First-principles data

We ran ωB97M-V/SMD//B3LYP-D4 with no outer waters on aqueous [Pb(C2H4NO2)(OH)(H2O)] (distorted seesaw, singlet, ligand bound by 1 amine N and 1 carboxyl O; ligand, in any protonation state: glycinate) and found that its Wiberg bond order from Pb to the ligand's carboxyl O is 0.29, its Wiberg bond order from Pb to the ligand's amine N is 0.35, its Wiberg bond order from Pb to hydroxide is 0.57 and its Wiberg bond order from Pb to water is 0.15.